First-principles data

PBEsol on r2SCAN geometries gives Ru-site Ti in amorphous Ru$_{70}$Ta$_{30}$ (average over sites) (remark: the same calculation in r2SCAN missed its lab check; a learned potential made the glass; only 2 sites gave a value; sites were chosen for an easy hop of the host's atom) an activation energy of the vacancy hop relative to that of Ru itself (difference in barriers minus vacancy binding) of -0.64 eV. PBEsol on r2SCAN geometries gives Ru-site Cu in amorphous Ru$_{50}$Ta$_{50}$ (average over sites) (remark: the same calculation in r2SCAN missed its lab check; a learned potential made the glass; only 2 sites gave a value; sites were chosen for an easy hop of the host's atom) an activation energy of the vacancy hop relative to that of Ru itself (difference in barriers minus vacancy binding) of 0.10 eV. r2SCAN predicts that Ru-site Rh in amorphous Ru$_{50}$Zr$_{50}$ (average over sites) (remark: this method missed its lab check; a learned potential made the glass; sites were chosen for an easy hop of the host's atom) has an activation energy of the vacancy hop relative to that of Ru itself (difference in barriers minus vacancy binding) of -0.07 eV.